SSe3SnW (space group #6); r²SCAN+rVV10; W-site bond distance averaged over the first neighbor shell: 2.259 angstrom
C3H6WN2O6 (space group #11); r²SCAN+rVV10; W-site bond distance averaged over the first neighbor shell: 1.707 angstrom